Computed values

r2SCAN0 predicts that Hf16CuBa15O48 (I4mm) has a calculated energy gap of 5.18 eV.
HSE06 gives sinhalite (AlMgBO4) a calculated energy gap of 8.26 eV.